monoclinic CsNb₂PS₁₀ (Pc) / r2SCAN+rVV10 shifted to the HSE06 gap / refractive index n (λ → ∞): 2.42 / ε∞: 5.87 / refractive index at 589 nm: 2.59 / long-wavelength refractive-index anisotropy: 0.235 / birefringence value (Δn) at λ = 589 nm: 0.354 / E_onset (direct absorption, α = 1/μm): 2.54 eV
NH4BC4N4 (I41/a) / r2SCAN+rVV10 / C 2p PDOS per atom integrated over occupied states: 2.5 / occupied C 2p band center relative to the valence band maximum: -1.90 eV / H 1s PDOS per atom integrated over occupied states: 0.5 / occupied H 1s band center relative to the valence band maximum: -5.44 eV / B 2p PDOS per atom integrated over occupied states: 2.3 / occupied B 2p band center relative to the valence band maximum: -4.55 eV
cubic LaMg₃ (Fm3̄m) / r2SCAN / bulk modulus: 38 GPa
monoclinic Cu₂SeCl₂ (C2/c) / r2SCAN / dNN(Cu–Cl): 2.31 Å / dNN(Cu–Se): 2.41 Å